{"compound": "monoclinic Ti₈C₂N", "space_group": "C2/m", "method": "r2SCAN meta-GGA", "volumetric mass density [g/cm3]": 4.58, "ΔE vs. competing phases [meV atom⁻¹]": 93, "crystal binding energy relative to isolated atoms [eV atom⁻¹]": 5.93, "DOS at the Fermi level [per eV per atom]": 0.65}